DFT results

1. SiO2 (amorphous, surface OH: 4.1 nm⁻²), band of the bend of OH bonded to Si (mixed with the Si-O stretch of OH bonded to Si; 2 modes per cell) at the reacting site before the step O-H* + O-HfI3* → (O)2HfI2* + HI (earlier: HfI4 binds at O-H and loses I as HI), 1.5 nm² cell: rev-vdW-DF2 (remark: not checked against measurements; one small patch, and a learned potential made the glass) integrated IR absorption intensity per cell, polarised along the surface normal 27 km/mol
2. the reaction Co(tmeda)(CH3)Cl* + H* → Co(tmeda)Cl* + CH4* on Co(0001), tmeda: tetramethylethylenediamine: r2SCAN+rVV10//rev-vdW-DF2 (remark: the same calculation in rev-vdW-DF2 missed its lab check; the barrier may be far too high, as the path may not begin at the reactant's lowest pose; only an estimate, as no saddle converged; further bonds break past the saddle) ETS − EIS, with the reactants adsorbed separately as the initial state 1.53 eV
3. initially bare Rh(111), after adsorbing 8.0 I per nm², reaction HI(g) → I(surface) + 1/2 H2(g), 0.75 nm² cell: rev-vdW-DF2//r2SCAN+rVV10 (remark: r2SCAN+rVV10 missed its lab check; r2SCAN+rVV10's magnetism here may be an artefact) mean ΔE_rxn from zero up to this coverage -1.43 eV
4. amorphous In-Ga-Zn oxide (In:Ga:Zn = 1:4:1), Zn atom (bonded to 4 O; 3.13 Å from the defect) at an O vacancy holding one H (charge -1; as H on metal; the missing O was bonded to 1 In, 1 Ga and 1 Zn; nearest metals Zn at 2.2 Å, Ga at 2.2 Å, In at 2.5 Å, Ga at 2.8 Å and Zn at 3.1 Å): r²SCAN (remark: not checked against measurements; a learned potential made the glass; it may ionize in a larger cell; metals trap two of the electrons, and in HSE06 such forms are almost never as stable as charge +1; without the cell's charged background, about 0.2 eV higher per unit of positive charge; with the core hole its sign may differ) initial-state Zn 1s core-level shift (CLS) from the mean Zn binding energy in the defect-free film -0.10 eV, initial-state ΔBE(Zn 1s) vs. the same atom without the defect -0.15 eV